Calculated properties

crystal & space group & functional & remark & surface energy [J/m2] \\
\hline
monoclinic Nb3Ba4F23 (1 3 0) & Cc, #9 & r2SCAN & perhaps lowered by a distortion & 0.5 \\
tetragonal Au2BaO2 (1 0 5) & I41/amd, #141 & r²SCAN+rVV10 & may be polar & 0.9 \\
cubic Bi2Ge2O7 (3 3 1) & Fd-3m, #227 & r2SCAN & may be polar & 0.7 \\
hexagonal PtCa2Si3 (0001) & P6/mmm, #191 & r2SCAN & - & 1.2 \\